DFT results

Sr6Sc2Al4O15 [C2, #5], N_O center, 4c site (0.24, 0.3, 0.23) by r²SCAN with HSE06 band edges -> unpaired-spin count for q = +1 2, unpaired-spin count for q = 0 1, unpaired-spin count for q = -1 0.00
Ti3AlC4(110) surface [Pm-3m, #221], half a layer of Ti2C2 termination above TiAlC2 by r2SCAN meta-GGA -> out-of-plane displacement of outer titanium atoms (positive away from the slab centre) -0.16 angstrom, out-of-plane displacement of outer carbon atoms (positive away from the slab centre) -0.06 angstrom
Re6Se7I4 [R3c], F on I's site, site 18b at 0.07 0.4 0.95 by r²SCAN+rVV10 with HSE06 band edges -> (1-/0) acceptor level above the valence band 2.17 eV, (1-/0) acceptor level below the conduction band 0.33 eV
HfO2 [Pca2_1, #29], Mg_Hf–H_i by r2SCAN meta-GGA (remark: the host may rearrange around Mg_Hf–H_i(+1)) -> metastable (0/1+) donor level above the valence band 0.16 eV
LaYRu [I4mm, #107] by r²SCAN+rVV10 -> minimum Y–Ru interatomic distance 2.92 angstrom, minimum La–Ru interatomic distance 3.01 angstrom
n = 2 Ruddlesden–Popper Sr3Ti2O7, V_Ti (q = 0) center, titanium chemical potential at its upper limit by r2SCAN meta-GGA -> formation energy before geometry optimization 17.18 eV, change in net magnetic moment 2 Bohr magnetons
InAl2Sb3 [Cc], (010) surface, ending in InAlSb2 over Al2Sb2, from the bulk band edges by HSE06 hybrid DFT -> electron affinity χ 3.5 eV
SnO [Cmce, #64] by HSE06 hybrid DFT -> calculated Eg (monolayer) 2.96 eV